[DFT-r2SCAN] CaCO3 (#40): magnetization M = 0.00 μB/atom
[DFT-PBE] K3AuSe2 (#167): magnetization M = 0.00 μB/atom
[DFT-r2SCAN] RbCaCl3 (Pm-3m): magnetization M = 0.00 μB/atom
[DFT-r2SCAN] Zr4CdIn2 (#65): magnetization M = 0.00 μB/atom